DFT results

BLYP run on Ga₄InPSb₄ (R3m, no. 160), (112̄0) surface plane, 4.3 Å thick layer finished: conduction band minimum below the vacuum level = 3.32 eV
PBEsol run on In₃P₂As (P6₃mc, no. 186), (101̄0) surface plane, 7.3 Å thick layer finished: conduction band minimum below the vacuum level = 4.06 eV
r2SCAN run on K2CdSbH (P21/m), (010) surface, 7.2 Å film finished: conduction band minimum below the vacuum level = 1.96 eV
HSE06 run on CoAuNa₂O₄ (Amm2, no. 38), (010) surface plane, 3.6 Å thick layer (remark: not the ground state) finished: conduction band minimum below the vacuum level = 2.20 eV
sX-LDA run on AlGaBAs₃ (Cm, no. 8), (010) surface plane, 5.6 Å thick layer finished: conduction band minimum below the vacuum level = 5.07 eV
r2SCAN run on SnHgCa₂ (Fm3̄m, no. 225), (110) surface plane, 10.7 Å thick layer finished: conduction band minimum below the vacuum level = 3.16 eV
BEEF-vdW run on ZnBa₂NAs (P2₁/m, no. 11), (010) surface plane, 6.2 Å thick layer finished: conduction band minimum below the vacuum level = 3.06 eV
HSE06+D3 run on BiCaBS₄ (C2/m, no. 12), ultrathin sheet, number of layers: 2 finished: conduction band minimum below the vacuum level = 3.54 eV
rVV10 run on Sb₂SSeTe (Cm, no. 8), ultrathin sheet, number of layers: 2 (remark: doubtful) finished: conduction band minimum below the vacuum level = 5.40 eV
PBEsol run on Mo₂VCsO₈ (P3̄m1, no. 164), (101̄0) surface plane, 9.8 Å thick layer finished: conduction band minimum below the vacuum level = 4.09 eV
N12-SX run on TiTl₂O₃ (Pnma, no. 62), (100) surface plane, 6.3 Å thick layer finished: conduction band minimum below the vacuum level = 1.95 eV
r2SCAN run on VPO5 (P4/nmm), sheet, 2 layers finished: conduction band minimum below the vacuum level = 6.07 eV
PBEsol run on Al₃GaInP₅ (Imm2, no. 44), (100) surface plane, 3.9 Å thick layer finished: conduction band minimum below the vacuum level = 3.92 eV
LDA run on ordered GaSe₀.₅S₀.₅, ultrathin sheet finished: conduction band minimum below the vacuum level = 3.94 eV
vdW-DF run on VNbO₅ (P2₁/m, no. 11), (010) surface plane, 5.5 Å thick layer finished: conduction band minimum below the vacuum level = 4.80 eV
MVS run on Mg₃BN₃ (magnesium boronitride) (P6₃/m, no. 176), (0001) surface plane, 11.2 Å thick layer finished: conduction band minimum below the vacuum level = 2.41 eV